Calculations on tris(cyclopentadienyl)lanthanum adsorbed on a full inhibitor layer of butanethiol (bound by BuSH + OH* → C4H9S* + H2O; 3.3 per nm²) on amorphous HfO2 surface with an OH density of 6.7 nm⁻² (1.19 nm² cell, gas at 10 Pa) with transition-state theory on HSE06-D3(BJ)//r²SCAN+rVV10 (remark: not checked against measurements; one patch of a glass that a learned potential made; with estimated vibrations) yield a log10 of the equilibrium fractional coverage of the molecular (non-dissociated) precursor state at 250 °C, ignoring its reactions of -3.4.

With transition-state theory on optB88-vdW//r²SCAN+rVV10, we obtain for bis(ethylcyclopentadienyl)ruthenium adsorbed on a full inhibitor layer of benzoic acid (bound by PhCOOH + OH* → C7H5O2* + H2O; 3.4 per nm²) on amorphous SiO2 surface with an OH density of 4.1 nm⁻² (1.45 nm² cell, gas at 10 Pa) (remark: not checked against measurements; one patch of a glass that a learned potential made; the slab has a lower form; with estimated vibrations) a log10 of the equilibrium fractional coverage of the molecular (non-dissociated) precursor state at 250 °C, ignoring its reactions of -4.6.

Calculations on tricarbonyl(cycloheptatriene)molybdenum adsorbed on a full inhibitor layer of butanal (bound by butanal → C4H7O* + ½ H2; 4.0 per nm²) on clean tungsten (110) surface (1.48 nm² cell, gas at 10 Pa) with transition-state theory on optB88-vdW//r²SCAN+rVV10 (remark: not checked against measurements; with estimated vibrations) yield a log10 of the equilibrium fractional coverage of the molecular (non-dissociated) precursor state at 250 °C, ignoring its reactions of -8.1.

With transition-state theory on rev-vdW-DF2//r²SCAN+rVV10, we obtain for (1,3-cyclohexadiene)(methylcyclopentadienyl)iridium adsorbed on clean copper (111) surface (0.88 nm² cell, gas at 10 Pa) (remark: this method missed its lab check on desorption) a log10 of the equilibrium fractional coverage of the molecular (non-dissociated) precursor state at 250 °C, ignoring its reactions of -7.6.

Calculations on Mo(CO)6 adsorbed on a full inhibitor layer of iodoethane (bound by EtI → C2H5* + I*; 1.7 per nm²) on TiN(100) (clean surface) (1.78 nm² cell, gas at 10 Pa) with transition-state theory on r²SCAN+rVV10 (remark: not checked against measurements; its electronic state is in doubt; with estimated vibrations) yield a log10 of the equilibrium fractional coverage of the molecular (non-dissociated) precursor state at 250 °C, ignoring its reactions of -1.3.

Calculations on bis(acetylacetonato)dicarbonylruthenium adsorbed on a full inhibitor layer of bis(dimethylamino)dimethylsilane (bound by SiMe2(NMe2)2 → SiC6H17N2* + ½ H2; 1.9 per nm²), less one molecule per cell, on clean ruthenium (0001) surface (1.57 nm² cell, gas at 10 Pa) with transition-state theory on rev-vdW-DF2//r²SCAN+rVV10 (remark: not checked against measurements; with estimated vibrations) yield a log10 of the equilibrium fractional coverage of the molecular (non-dissociated) precursor state at 250 °C, ignoring its reactions of 0.0.